{"compound": "Zn₅HgS₆", "space_group": "P3m1", "method": "DFT-LDA", "volume [Å³ per atom]": 19.6}